Simulation summary

Q: What does r2SCAN give for the (11-20) surface plane of YbAl₂Si₂ (space group P-3m1) (t_film = 8.3 Å) (remark: 4f levels left out)?
A: The EA is 3.61 eV.

Q: What does HSE12 give for a (100) thin film of Rb₂NaMnF₆ (thickness ≈ 12 Å)?
A: The EA is 3.35 eV.

Task: estimate the LDA result for the (11-20) surface plane of LiSrP (space group P-6m2) (t_film = 10.6 Å).
Answer: EA 2.93 eV

Task: estimate the LDA result for a freestanding sheet of chlorothiodithiazyl chloride (N₂S₃Cl₂) (space group P2₁) (3L) (remark: doubtful).
Answer: EA 4.38 eV

Q: What does r2SCAN give for the (010) surface plane of Cd₂HgO₃ (space group Imm2) (t_film = 5.4 Å)?
A: The EA is 5.00 eV.

Task: estimate the r2SCAN result for the (100) surface of La2ReO5 (space group I4/m) (8.9 Å film).
Answer: EA 1.81 eV

Task: estimate the PBEsol result for the (11-20) surface of ScTlGeBr6 (space group P312) (10.5 Å film).
Answer: EA 3.80 eV

Task: estimate the PBEsol result for the (001) surface of LuAlO3 (space group Pnma) (7.6 Å film).
Answer: EA 2.85 eV

Task: estimate the PBEsol+D3(BJ) result for the (110) surface plane of copper germanium selenide (Cu₂GeSe₃) (space group Cmc2₁) (t_film = 11.7 Å).
Answer: EA 4.39 eV

Task: estimate the r2SCAN result for the (100) surface plane of Na₂MgSnSe₄ (space group I-4) (t_film = 10.3 Å).
Answer: EA 4.11 eV

Task: estimate the HSE06 result for a freestanding sheet of TlCuS (space group P4/nmm) (1L).
Answer: EA 2.20 eV

Q: What does PBEsol give for the (11-20) surface plane of potassium metatantalate (KTaO₃) (space group R-3) (t_film = 10.9 Å)?
A: The EA is 2.11 eV.

Task: estimate the BEEF-vdW result for the (010) surface plane of yttrium orthoniobate (YNbO₄) (space group P2/c) (t_film = 5.4 Å).
Answer: EA 3.27 eV

Task: estimate the HSE06 result for a neutral missing fluorine atom (next to 1 Ni) in a sheet of NiBi₂F₈ (33-atom host supercell) (remark: doubtful).
Answer: EA 3.80 eV

Task: estimate the r2SCAN result for the (100) surface of Mg2TaN3 (space group Cmc21) (10.1 Å film).
Answer: EA 1.70 eV

Q: What does r2SCAN+D3(BJ)-ATM give for the (010) surface of Zr3TiO8 (space group Cmmm) (10.2 Å film)?
A: The EA is 5.01 eV.

Task: estimate the rev-vdW-DF2 result for a freestanding sheet of WMoS₂Te₂ (space group Pm) (1L) (remark: doubtful).
Answer: EA 4.86 eV

Q: What does vdW-DF3-opt1 give for the (11-20) surface plane of LaAuZnAs₂ (space group P3m1) (t_film = 6.5 Å)?
A: The EA is 3.73 eV.

Q: What does r2SCAN give for the (110) surface plane of La₃AgO₆ (space group P2/m) (t_film = 12.7 Å)?
A: The EA is 4.31 eV.

Q: What does PBEsol give for the (10-11) surface plane of Mg₂PbF₆ (space group P-31m) (t_film = 10.3 Å)?
A: The EA is 2.63 eV.

Q: What does GAM give for a (010) thin film of MgCdZnTe₃ (around 9 Å in thickness, indices relative to the ordered structure's axes, outermost Te exchanged for Se)?
A: The EA is 3.83 eV.

Q: What does BEEF-vdW give for the (11-20) surface plane of Ba₂AuN (space group R3m) (t_film = 4.0 Å)?
A: The EA is 2.19 eV.

Q: What does MS2 give for a freestanding sheet of zirconium disulphide (ZrS₂) (space group R-3m) (5L)?
A: The EA is 5.36 eV.

Q: What does rev-vdW-DF2 give for a sheet of PbB2O3F2 (space group P31m) (1 layer) (remark: doubtful)?
A: The EA is 7.30 eV.